Calculated properties

optB88-vdW//rev-vdW-DF2 predicts that Mo(CH2CHCH2)Cp(CO)2 adsorbed on Mo(110) (remark: the same calculation in rev-vdW-DF2 missed its lab check on binding energies) has a Gibbs free energy change on adsorption (harmonic) at 200 °C and 10 Pa of -3.39 eV, a Gibbs free energy change on adsorption (harmonic) at 300 °C and 10 Pa of -3.05 eV and a Gibbs free energy change on adsorption (harmonic) at 400 °C and 10 Pa of -2.72 eV.